First-principles data

Task: estimate the r²SCAN result for tetragonal Li-Pt-Sn compound LiPtSn₄ (space group I4/mcm, tetragonal).
Answer: crystallographic density D_x 8.52 g/cm³, E_coh 3.66 eV/atom and N(E_F) 0.33 per eV per atom

Q: What does PBE give for NiBSe (space group P213)?
A: The crystallographic density D_x is 6.43 g/cm³, the decomposition energy (negative if stable) is 586 meV atom⁻¹, the E_coh is 4.19 eV/atom and the N(E_F) is 0.56 per eV per atom.

Q: What does r²SCAN give for CsMnP (space group P4/nmm)?
A: The crystallographic density D_x is 4.39 g/cm³ and the E_coh is 3.10 eV/atom.

Q: What does r²SCAN+U give for triclinic VBrCl₂ (space group P1̄, triclinic)?
A: The crystallographic density D_x is 3.17 g/cm³ and the decomposition energy (negative if stable) is 1 meV atom⁻¹.

Q: What does r²SCAN give for rhombohedral Ce₂SbN (space group R3̄m, rhombohedral)?
A: The crystallographic density D_x is 7.32 g/cm³, the decomposition energy (negative if stable) is 294 meV atom⁻¹, the E_coh is 5.08 eV/atom and the N(E_F) is 0.72 per eV per atom.

Task: estimate the PBE result for Zr4Os3Cl2 (space group I4/mmm).
Answer: crystallographic density D_x 9.14 g/cm³, decomposition energy (negative if stable) 128 meV atom⁻¹, E_coh 6.68 eV/atom and N(E_F) 0.44 per eV per atom

Experimentally, CoF2 (P42/mnm) has a cohesive energy of 4.37 eV per atom (heats of formation). Experimentally, CoF2 (rutile, P42/mnm) has a density of 4.592 g/cm³ (298 K, X-ray density).
Task: estimate the r²SCAN+rVV10 result for CoF2 (space group P-3m1).
Answer: crystallographic density D_x 4.75 g/cm³, decomposition energy (negative if stable) 49 meV atom⁻¹ and E_coh 4.47 eV/atom

Task: estimate the r²SCAN result for Y6Ni2Pb (space group Immm).
Answer: crystallographic density D_x 6.05 g/cm³, decomposition energy (negative if stable) 37 meV atom⁻¹, E_coh 4.46 eV/atom and N(E_F) 0.72 per eV per atom

Q: What does r²SCAN give for orthorhombic potassium cobalt hydride K₂CoH₇ (space group Pmmn, orthorhombic) (NM calculation)?
A: The crystallographic density D_x is 1.84 g/cm³ and the E_coh is 2.50 eV/atom.

Task: estimate the r²SCAN result for PbICl (space group Pnma).
Answer: crystallographic density D_x 6.27 g/cm³, decomposition energy (negative if stable) 14 meV atom⁻¹ and E_coh 2.86 eV/atom

Q: What does r²SCAN give for tetragonal rubidium lithium lutetium antimonide Rb₂LiLuSb₂ (space group P4̄m2, tetragonal)?
A: The crystallographic density D_x is 4.66 g/cm³, the decomposition energy (negative if stable) is -38 meV atom⁻¹ and the E_coh is 2.94 eV/atom.

Q: What does r²SCAN give for monoclinic sodium magnesium aluminum fluoride NaMgAlF₆ (space group C2/m, monoclinic)?
A: The crystallographic density D_x is 2.99 g/cm³ and the E_coh is 4.98 eV/atom.

Task: estimate the r²SCAN result for Rb4Au4CdTl (space group C2/m).
Answer: crystallographic density D_x 6.67 g/cm³, E_coh 2.20 eV/atom and N(E_F) 0.38 per eV per atom

Q: What does r²SCAN give for Mg2CoMn3O8 (space group C2/m)?
A: The crystallographic density D_x is 4.51 g/cm³, the decomposition energy (negative if stable) is 43 meV atom⁻¹ and the E_coh is 5.09 eV/atom.

Task: estimate the PBE result for trigonal Zr₂BBr₂ (space group P3̄m1, trigonal).
Answer: crystallographic density D_x 4.97 g/cm³, decomposition energy (negative if stable) -61 meV atom⁻¹, E_coh 5.47 eV/atom and N(E_F) 0.26 per eV per atom

Experimentally, CuMnO2 (C2/m) has a density of 5.3 g/cm³ (crednerite).
Task: estimate the r²SCAN+U+rVV10 result for CuMnO2 (space group C2/m).
Answer: crystallographic density D_x 5.47 g/cm³ and decomposition energy (negative if stable) -16 meV atom⁻¹

Q: What does r²SCAN+rVV10 give for FeVO3 (space group R3c)?
A: The crystallographic density D_x is 5.21 g/cm³, the decomposition energy (negative if stable) is 21 meV atom⁻¹, the E_coh is 5.90 eV/atom and the N(E_F) is 0.27 per eV per atom.

Q: What does PBEsol give for tetragonal Co-Rh compound CoRh (space group P4/nmm, tetragonal)?
A: The crystallographic density D_x is 11.12 g/cm³ and the N(E_F) is 1.28 per eV per atom.

Task: estimate the r²SCAN+D4 result for monoclinic P₄S₃Br₂ (space group P2₁/m, monoclinic).
Answer: crystallographic density D_x 2.52 g/cm³ and decomposition energy (negative if stable) 62 meV atom⁻¹

In experiments on CuBr2 (C2/m), the density is 4.72 g/cm³ (298 K) and the cohesive energy is 169 kcal/mol (298 K).
Task: estimate the r²SCAN+rVV10 result for tetragonal copper bromide CuBr₂ (space group I4̄2d, tetragonal).
Answer: crystallographic density D_x 4.60 g/cm³ and E_coh 2.68 eV/atom

As measured, BeF2 (amorphous, glass) has a density of 1.99 g/cm³. As measured, BeF2 (phase not stated) has a cohesive energy of 359.4 kcal/mol, or 5.195 eV per atom (experimental atomization energy per formula unit).
Q: What does PBE give for tetragonal beryllium fluoride BeF₂ (space group P4̄m2, tetragonal)?
A: The crystallographic density D_x is 1.39 g/cm³, the decomposition energy (negative if stable) is 11 meV atom⁻¹ and the E_coh is 5.26 eV/atom.

Q: What does PBE give for orthorhombic LiGe₂N₃ (space group Cmc2₁, orthorhombic)?
A: The crystallographic density D_x is 4.71 g/cm³, the decomposition energy (negative if stable) is -128 meV atom⁻¹ and the E_coh is 4.45 eV/atom.

Q: What does r²SCAN give for tetragonal silver zinc indium telluride AgZn₂InTe₄ (space group I4̄2m, tetragonal)?
A: The crystallographic density D_x is 5.74 g/cm³, the decomposition energy (negative if stable) is 11 meV atom⁻¹ and the E_coh is 2.62 eV/atom.

When LiInSe2 (orthorhombic, Pna21) is measured, the density is 4.47 g/cm³.
Q: What does r²SCAN give for chalcopyrite LiInSe₂?
A: The crystallographic density D_x is 4.41 g/cm³, the decomposition energy (negative if stable) is -83 meV atom⁻¹ and the E_coh is 3.31 eV/atom.